First-principles data

Within harmonic transition-state theory on RPBE//rev-vdW-DF2, N$_2$H$_4$* dissociation to NH$_2$NH* + H* on NH/Ru(10-15) with 8.9 NH species/nm² (1.35 nm² cell) (remark: any barrier to entering the layer is left out) is found to have a log10 of the probability of reaction per impinging gas molecule at 300 °C, provided the layer does not block it of -12.6.